Calculated properties

When substitutional Mg on the Zn site in indium gallium zinc oxide in No. 160 is calculated with r²SCAN (remark: this charge state isn't settled), the distance from the Mg atom to its nearest neighbour, O (charge +1) is 1.97 Å and the displacement of the Mg atom from the lattice site (charge +1) is 0.09 Å.

We ran r²SCAN on substitutional Ga at the In site with added H near the interface between amorphous Al₂O₃ and bixbyite In₂O₃(001) (3.7 Å into the bixbyite In2O3 from interface 1) (remark: one site in one model; this method missed its lab check) and found that its O-H bond length (charge state +1) is 0.982 Å, its harmonic O-H stretch wavenumber (charge state +1) is 3394 cm-1, its anharmonic O-H stretch wavenumber (charge state +1) is 3140 cm-1, its harmonic O-D stretch wavenumber (charge state +1) is 2471 cm-1 and its anharmonic O-D stretch wavenumber (charge state +1) is 2336 cm-1.

When a W interstitial in rutile (titanium dioxide) (in the growth that favours it most, with chemical potentials relative to the elements of 0 eV for W) is calculated with r²SCAN with HSE06 band edges (remark: a lower state may be missing; the guest may have taken a host atom's site; an unsure finite-size correction; not checked against measurements), the formation energy with Fermi level at valence band top (charge +6) is -14.71 eV and the formation energy with Fermi level in mid gap is -4.58 eV.

We ran GGA-PBEsol on hexagonal AlN (layered, sheets fixed flat) with an average Sc cation-site occupancy of 16.7% and the dopants in successively filled adjacent layers perpendicular to c (stress-free, Al40Sc8N48 cell) and found that its lattice constant a is 3.384 Å and its lattice constant c is 4.180 Å.

When the ligand transfer O* + NbF5 → O-NbF4* + F*, which hands F to a top In atom (originally bonded to 5 O) on clean In₂O₃(111) surface of the bixbyite phase (1.78 nm² cell) is calculated with transition-state theory on ωB97M-V//r²SCAN+rVV10 (remark: not checked against measurements; a higher saddle may lie on the way), the log10 of the rate constant of crossing the barrier in s⁻¹ (from the adsorbed state, 150 °C) is 0.0, the log10 of the rate constant of crossing the barrier in s⁻¹ (from the adsorbed state, 250 °C) is 2.4 and the log10 of the rate constant of crossing the barrier in s⁻¹ (from the adsorbed state, 350 °C) is 4.0.

When gaseous VS⁺ (triplet, cation of: vanadium monosulfide) is calculated with ωB97X-D3(BJ), the V-S distance is 1.987 Å.

When gaseous Mo(OAc)3 (name: tris(acetato)molybdenum) is calculated with binary-encounter-Bethe (BEB) theory on Hartree-Fock orbitals with an ωB97M-V threshold (remark: not checked against measurements; Hartree-Fock's electronic state may differ from DFT's), the total electron-impact ionization cross section at 70 eV is 23.4 Å², the total electron-impact ionization cross section at 100 eV is 23.9 Å², the total electron-impact ionization cross section at 200 eV is 20.4 Å², the total electron-impact ionization cross section at 500 eV is 12.7 Å² and the total electron-impact ionization cross section at 1000 eV is 7.85 Å².

We ran transition-state theory on HSE06-D3(BJ)//r²SCAN+rVV10 on the reaction [C2F3O2]* + Ru(EtCp)2 → EtCp* + [C2F3O2]Ru(EtCp) (Ru(EtCp)2 = bis(ethylcyclopentadienyl)ruthenium) at a full inhibitor layer of CF3COOH (bound by CF3COOH + OH* → C2O2F3* + H2O; 3.4 per nm²), less one molecule per cell, on amorphous SiO₂ with 4.1 OH per 100 Å² of surface (1.45 nm² cell, gas at 10 Pa) (remark: not checked against measurements; a higher saddle may lie on the way; from a constrained structure, not a true saddle; one patch of a glass that a learned potential made; the by-product is still bonded; the separated products may be too high; the slab has a lower form; with estimated vibrations) and found that its log10 of the net rate per site in s⁻¹, ignoring competing reactions (150 °C) is -29.1, its log10 of the net rate per site in s⁻¹, ignoring competing reactions (250 °C) is -23.4 and its log10 of the net rate per site in s⁻¹, ignoring competing reactions (350 °C) is -20.0.

When the reaction Al(CH3CH(CH2)CH3)(N(CH3)2)* → Al(N(CH3)2)* + CH3CH(CH2)CH3* on Al-terminated γ-TiAl(110) is calculated with RPBE//rev-vdW-DF2 (remark: this method puts whole depositions too far uphill), the reaction energy (each species adsorbed separately) is 0.76 eV.

We ran r²SCAN+rVV10 on Al-doped, O-deficient tetragonal ZrO₂ (P42/nmc) with Al on 6.25% of cation sites and compensating vacancies on 1.56% of O sites (stress-free, one quasi-random Zr30Al2O63 cell) and found that its effective coordination number of Al is 4.0, its mean bond length of Al is 1.825 Å, its effective coordination number of Zr is 6.5, its mean bond length of Zr is 2.144 Å, its effective coordination number of O is 3.1 and its mean bond length of O is 2.115 Å.

We ran LDA on ZrO₂ with the monoclinic P21/c structure and 6.25% cationic substitution by C (stress-free, one quasi-random Zr30C2O64 cell) (remark: not checked against measurements) and found that its mean optical permittivity is 5.10.

We ran LC-ωPBE-D3(BJ)/SMD//B3LYP-D4 with no outer waters on the reaction [Ti(OH)₄(H₂O)₂] + C₄H₇NO₄ ⇌ [Ti(C₄H₆NO₄)(OH)₃(H₂O)] + 2 H₂O in aqueous solution (ligand, in any protonation state: L-aspartate) (remark: not checked against measurements, and ωB97M-V/SMD's mean absolute error on binding constants is 8.1 log units) and found that its log10 of the equilibrium constant at 25 °C is 7.6.

When Pca2₁ ZrO₂ with 3.12% Sr on cation sites, compensated by vacancies on 1.56% of O sites ((111) film at +1% biaxial strain, one quasi-random Zr31SrO63 cell, single domain, axis 1 the long one and 3 along the polarization as counted from fluorite) is calculated with r²SCAN+rVV10, the clamped-ion piezoelectric constant e33 is 0.61 C/m², the internal-strain part of the piezoelectric constant e33 is -2.07 C/m² and the clamped-ion elastic constant C33 is 404 GPa.

We ran r²SCAN on HSE06 geometries on Ru on Hf's site in monoclinic HfO2 in P21/c (charge 0, spin 1, about C1 symmetry, nucleus: O with 1 Ru at 1.92 Å and 2 Hf at 2.07 to 2.16 Å, 1.92 Å from the atom with the most spin) and found that its quadrupole coupling eQVzz/h of ¹⁷O is -4.30 MHz and its net spin on the atom (in its Voronoi cell) is 0.115 electrons.

We ran transition-state theory on ωB97M-V//PBE0-D3(BJ) on the gas-phase reaction ReO3Et → ReO3H + C2H4 (remark: not checked against measurements) and found that its log10 of the high-pressure rate constant in s⁻¹ (200 °C) is -16.9, its log10 of the high-pressure rate constant in s⁻¹ (300 °C) is -11.8 and its log10 of the high-pressure rate constant in s⁻¹ (400 °C) is -8.1.

We ran scalar-relativistic Hartree-Fock on the He + Br system (two neutral atoms in free space) (lowest electronic state found, head-on collision, by centre-of-mass energy) (remark: not checked against measurements) and found that its distance of closest approach (at 1000 eV) is 0.237 Å and its distance of closest approach (at 3000 eV) is 0.1356 Å.

We ran PBEsol + Boltzmann transport with a constant relaxation time on ZrGa₂ in No. 65 (r2SCAN structure, axes a < c < b) (remark: the same calculation in r2SCAN missed its lab check on Hall coefficients for a constant mean free path; a component's sign depends on the scattering that is assumed) and found that its ordinary weak-field Hall coefficient at 295 K (negative if electron-like) (field along a) is -4.00 ×10⁻¹⁰ m³/C, its ordinary weak-field Hall coefficient at 295 K (negative if electron-like) (field along b) is 2.71 ×10⁻¹⁰ m³/C, its ordinary weak-field Hall coefficient at 295 K (negative if electron-like) (field along c) is 2.61 ×10⁻¹⁰ m³/C and its ordinary weak-field Hall coefficient at 295 K (negative if electron-like) (averaged over directions) is 0.441 ×10⁻¹⁰ m³/C.

When the gas-phase ligand exchange Rh(acac)3 + BH3 → RhH(acac)2 + BH2OC(CH3)(CHC(CH3)(O)) (acac: acetylacetonate) is calculated with PBE0-D3(BJ)//ωB97X-D3(BJ) (remark: not checked against measurements), the transition-state enthalpy at 298 K (relative to the separated reactants, singlet path, step 2 of 2) is -23.6 kJ/mol.

When wurtzite GaN with La on 4.17% of the cation sites (stress-free, one quasi-random Ga46La2N48 cell, single domain) is calculated with r²SCAN (remark: not checked against measurements), the piezoelectric constant e33 is 0.78 C/m², the piezoelectric constant e31 is -0.42 C/m², the piezoelectric constant e15 is -0.34 C/m² and the piezoelectric constant e31,f of a clamped film is -0.64 C/m².

When a shorted metal-ferroelectric-metal structure of Pca2_1 Hf₀.₅Zr₀.₅O₂(001) with Cu(110) as top and bottom electrodes (8 cation planes thick, ordered alloy, fcc Cu strained to fit the film, abrupt single-domain model, polarization counted from cubic fluorite, at the interface that the polarization points toward) is calculated with r²SCAN+rVV10 (remark: not checked against measurements; the film reconstructed here), the distance from the film's outermost cations to the electrode's first plane is 2.36 Å, the buckling of the electrode's first plane is 0.10 Å, the Bader charge of the nearer half of the electrode is -1.47 e/nm², the mean Bader charge of the film's outermost O is -1.27 e and the greatest height of the film's O beyond its outermost cations is 0.43 Å.

When an isolated [001] nanowire with a diameter of 1.07 nm, made of nickel monosilicide in No. 62 (42 atoms per repeat, as Ni21Si21) is calculated with r²SCAN (remark: not checked against measurements; partly reconstructed from the ideal cut), the excess energy over the bulk crystal (0 K) is 0.570 eV/atom and the excess energy per nominal surface area (0 K) is 2.05 J/m².

We ran CCSD(T)//ωB97X-D3(BJ) on the appearance of F⁺ from gaseous BaF₂ under electron impact (co-products: BaF + 2 e⁻) (remark: not checked against measurements) and found that its thermochemical threshold energy at 0 K is 23.32 eV.

When the transition state of the gas-phase reaction HfCl4 + SiH(NH2)3 → HfHCl3 + SiCl(NH2)3 (singlet path; second reactant: a molecular model of a hydride on nitride; surface modeled: silicon nitride) is calculated with ωB97X-D3(BJ) (remark: another of the model's groups binds in the highest saddle, which may lie too low), the Hf-Cl distance (breaking bond) is 2.73 Å, the Hf-Cl Mayer bond order (breaking bond) is 0.33, the Si-H distance (breaking bond) is 2.05 Å, the Si-H Mayer bond order (breaking bond) is 0.22, the Hf-H distance (forming bond) is 1.90 Å and the Hf-H Mayer bond order (forming bond) is 0.70.

When gaseous C2H3Cl (name: chloroethylene) is calculated with binary-encounter-Bethe (BEB) theory on Hartree-Fock orbitals with an ωB97M-V threshold, the peak total electron-impact ionization cross section is 7.80 Å².